First-principles data

tetragonal BaAu2O4(110) covered by hexagonal Ti2AlC(0001) by r²SCAN+rVV10 (remark: this method failed a lab check: work of separation) => work of separation 7.46 J/m²
rhombohedral Ba3W2O9(01-12) covered by fcc Pt(111) by r²SCAN+rVV10 (remark: this method failed a lab check: work of separation) => work of separation 0.793 J/m²